Simulation summary

wurtzite GaN (0001) slab model (space group P63mc, 6 cation layers, no substrate), 3 each of Cl⁻ and H⁺ adsorbed on the positive and negative surfaces, respectively, per 2×2 cell of 35 Å² by r²SCAN+rVV10 (remark: not checked against measurements; sensitive to the arrangement of H) -> vacuum level offset ΔE_vac (positive polar face minus negative polar face) 3.70 eV
amorphous InGaZnO4 of low density (5.53 g/cm³), O atom (bonded to 2 In and 2 Ga; 3.20 Å from the defect) at interstitial H (charge -1; as H on metal; nearest metals Zn at 1.7 Å, Ga at 1.8 Å, Zn at 2.2 Å, Ga at 2.9 Å and Ga at 3.1 Å) by HSE06 on r²SCAN geometries (remark: such values missed their lab check; a learned potential made the glass; usually not the lowest form at this charge) -> C_Q(¹⁷O) 3.09 MHz
bare W(110), reaction Ru(EtCp)(NC4H4) → Ru(EtCp)* + NC4H4* (Ru(EtCp)(NC4H4) = (ethylcyclopentadienyl)(pyrrolyl)ruthenium), 1.13 nm² cell, gas at 10 Pa by transition-state theory on r²SCAN+rVV10 (remark: this method missed its lab check on sticking probabilities; a higher saddle may lie on the way; crowded by its periodic images; the adsorbed molecule has a nearly broken bond; the product can fall back, so it assumes a further step that takes 1 s) -> log10 of net reaction events per site per second at 150 °C, disregarding competing reactions -4.9, log10 of net reaction events per site per second at 250 °C, disregarding competing reactions -3.9, log10 of net reaction events per site per second at 350 °C, disregarding competing reactions -3.3, log10 of net reaction events per site per second at 450 °C, disregarding competing reactions -2.9
quartz (silicon dioxide) (space group #154), O-site C (CO), M_tot = 0 μ_B at q = +2, M_tot = 1 μ_B at q = +1 by DFT-r2SCAN (remark: one charge is never the lowest (negative U); such energies were too low in their lab check) -> vertical PL energy, conduction band electron captured by the defect at q = +2 3.77 eV, vertical photoionisation energy for hole release from charge state +2 2.84 eV
gaseous NbOCl3, name: trichlorooxoniobium by ωB97M-V//ωB97X-D3(BJ) -> proportion of Nb 4d character in the extra electron's orbital in the optimised anion structure 69 %, proportion of Cl 3p character in the extra electron's orbital in the optimised anion structure 22 %, added-electron orbital character not attributable to occupied free-atom shells (geometry-optimized anion) 6 %, r_rms of the extra electron's orbital in the relaxed anion 1.6 Å
LaMg3 (space group Fm-3m), r2SCAN structure by LAK -> ρ₀λ product (constant mean free path approximation) 17.9 ×10⁻¹⁶ Ω m²
surface step RhCl(PF3)2* + AlI2* → Rh(PF3)2* + AlClI2* on the Al/Rh-terminated (110) face of RhAl by optB88-vdW//rev-vdW-DF2 (remark: this method puts whole depositions too far uphill; a pose with a barely broken bond is lower) -> reaction energy relative to isolated adsorbed species, without coadsorbate interactions -0.93 eV
gas-phase reaction Zr(NiPr2)(OMe)3 → Zr(OMe)3 + NiPr2 by CCSD(T)//PBE0-D3(BJ) (remark: not checked against measurements) -> bond dissociation enthalpy, ΔH_298 360.4 kJ mol⁻¹
the aqueous cleavage of the Si-C bond of Si(OH)3-CH3 (a cluster model of a low-k organosilicate) by HF with H3O⁺, 3 further explicit waters, etchant at 1 mol/L, its parts already together, an alternative to the lowest path found, dissociative path by r²SCAN-D4/SMD//B3LYP-D4 (remark: this method missed its lab check) -> free energy of activation ΔG_act (25 °C, max. rise from reactants or any prior minimum) 156.1 kJ mol⁻¹
bare Mo(110), reacted H2O2 (split into 2 × OH (on Mo)), coverage 0.89 per nm² by r²SCAN on r²SCAN+rVV10 geometries (remark: other products may be lower) -> work function Φ of the adsorbate/substrate system 3.85 eV
gaseous TiH3 by ωB97M-V//PBE0-D3(BJ) -> ground-spin-state multiplicity 2
bare Ru(0001), reaction Ru(EtCp)(NC4H4) → C11H12NRu* + H* (by C-H scission; Ru(EtCp)(NC4H4) = (ethylcyclopentadienyl)(pyrrolyl)ruthenium) at a full inhibitor layer of butanethiol (bound by BuSH → C4H9S* + ½ H2; 5.7 per nm²), less one molecule per cell,, 1.57 nm² cell by optB88-vdW//r²SCAN+rVV10 (remark: not checked against measurements; an unconfirmed saddle) -> transition-state energy relative to the separated reactants 0.62 eV, reaction barrier from the adsorbed state 1.49 eV, shift of the transition-state energy by the inhibitor, inhibited less uninhibited surface, each at its best site 3.55 eV
wurtzite ZnO (11-20) slab model (space group P63mc, 6 cation layers, no substrate), pristine surface by r²SCAN+rVV10 (remark: not checked against measurements) -> diagonal component of the surface stress tensor along the 5.20 Å cell edge (tension positive) -0.83 N/m, diagonal component of the surface stress tensor perpendicular to the 5.20 Å lattice vector (tension taken as positive) -0.31 N/m, abs. shear surface stress (along the 5.20 Å cell axis) 0.00 N/m
Si dangling bond back-bonded to one Ge, one O and one Si near the interface of HfO2/SiO2 on Si0.75Ge0.25(001) pseudomorphically strained to Si, 0.6 Å into the Si0.75Ge0.25 from interface 1, the upper (001) face of Si0.75Ge0.25 against SiO2, total charge -1, reaction: Si-H + H in a bond of the channel → bare Si + H2 by HISS (remark: one path at one site in one model; the bonds that change differ from those named; an end point may not be fully relaxed; more than one step, with one saddle converged; the same calculation in HSE06 missed its lab check) -> energy of the transition state relative to the neutral dangling bond alone, H2 in the gas and an electron at the conduction edge of Si0.75Ge0.25 1.23 eV
a regular O atom near the interface of amorphous HfO2 on amorphous InGa3Zn2O8, 6.3 Å into the amorphous InGa3Zn2O8 from interface 2, total charge +1, reaction: O-H → H on another O, sought towards the channel's middle by r²SCAN + transition-state theory with a kT/h prefactor (remark: one path at one site in one model; the products have a lower arrangement; not checked against measurements) -> log10 of the ZPE-corrected reverse rate constant in s⁻¹ at 125 °C 4.0, log10 of the ZPE-corrected reverse rate constant in s⁻¹ at 400 °C 7.9
hydroxylated (-111) surface of monoclinic HfO2 with 2.3 terminal OH/nm² and 2.3 bridging OH/nm², band of the antisymmetric Hf-O stretch of O bonded to three Hf (mixed with the antisymmetric Hf-O stretch of O bonded to two Hf; skeletal bend at Hf bonded to seven O; one mode per cell) at the reacting site before the step (O)2HfCl2* + H2O → (O)2HfCl(OH)* + HCl (earlier: HfCl4 binds at O-H and loses Cl as HCl, then the grafted group loses Cl as HCl to another O-H), simulation cell of 1.3 nm² by r²SCAN+rVV10 (remark: such values missed their lab check in r2SCAN+rVV10; less sure, as it couples to atoms that were held) -> harmonic vibrational wavenumber ν̃ 622 cm^-1, harmonic frequency of the deuterated isotopologue (D replacing H) 622 cm^-1
gaseous GeMe(OMe)3⁻, doublet, anion of: trimethoxy(methyl)germane by ωB97X-D3(BJ) (remark: the ion is at best metastable) -> zero-point vibrational energy (ZPVE) 4.344 eV
gaseous Au(CNMe)⁻, singlet, in loosely held pieces, anion of: (methyl isocyanide)gold by ωB97X-D3(BJ) -> zero-point vibrational energy (ZPVE) 1.245 eV, lowest vibrational frequency in the harmonic approximation 46 cm^-1, highest harmonic vibrational frequency 3202 cm^-1
pair of neutral Ne and Si atoms in vacuum, lowest electronic state found, head-on collision, vs. center-of-mass energy by scalar-relativistic LDA (remark: not checked against measurements) -> closest-approach distance at 1000 eV 0.3408 Å, closest-approach distance at 3000 eV 0.2083 Å
Cl-covered Si(110), reaction H(g) + Cl* → HCl(g) (abstraction by a radical) at a surface Si atom, 1.25 nm² cell by r²SCAN+rVV10 (remark: includes the strain of a crowded layer) -> zero-point correction to E_a from the adsorbed state -0.01 eV, ZPE contribution to the saddle-point energy relative to the separated reactants 0.02 eV, ZPE contribution to the adsorption energy of the precursor state before reaction 0.03 eV, ΔZPE of reaction (separated reactants → separated products) 0.13 eV
reaction Al(CH3CH(CH2)CH3)2(CH3O)* → Al(CH3CH(CH2)CH3)(CH3O)* + CH3CH(CH2)CH3* on Al-terminated Al3Ta(110) by r²SCAN+rVV10//rev-vdW-DF2 (remark: the same calculation in rev-vdW-DF2 missed its lab check; a bond is so stretched that an adsorbate may be little more than its pieces; the path may not begin at the reactant's pose; the top lies below the separated reactants or products) -> activation energy (E_a) relative to the adsorbed reactant state 0.13 eV
nickel monoaluminide (NiAl) (space group #221), freestanding [111]-oriented nanowire, 1.07 nm in diameter,, wire stoichiometry Al19Ni19, 38 atoms in the 1D unit cell, temperature 300 K, axial current flow by PBEsol on rescaled r²SCAN geometries (remark: not checked against measurements) -> G_ball (ΔE_F = -0.2 eV) 9.12 G₀, G_ball (ΔE_F = -0.1 eV) 11.3 G₀, G_ball (ΔE_F = +0.1 eV) 9.30 G₀, G_ball (ΔE_F = +0.2 eV) 11.9 G₀
alpha-aluminium oxide, N-N pair (NO–NO), charge -1, spin 1/2, about C1 symmetry, nucleus: Al with 5 O at 1.87 to 1.98 Å and 1 N at 1.88 Å, 1.88 Å from the atom with the most spin by PBEsol on HSE06 geometries (remark: the isotropic part lacks core polarization) -> ²⁷Al isotropic hyperfine coupling constant -13.9 MHz, axial hyperfine coupling constant b of ²⁷Al with A∥ = a + 2b 1.38 MHz
Ta_Li point defect in R3c LiTaO3, located at the 180° domain wall with wall plane (11-20), Y-type domain wall, defect charge +4, position (0.25, 0.25, 0.25) referred to the paraelectric parent's rhombohedral cell, one defect per 81 Å² in the wall plane by r²SCAN on r²SCAN+rVV10 geometries (remark: not checked against measurements; the periodic cell distorts the wall's potential step; uncorrected for its images' field, which can attract the wall) -> ΔE‡ of the domain-wall step through the defect, easier direction 1.245 eV, activation energy of the single wall step that crosses the defect, taken in the harder direction 1.259 eV, overall barrier to wall passage through the defect, lower-barrier direction 1.265 eV, overall DW propagation barrier across the defect site (harder direction) 1.307 eV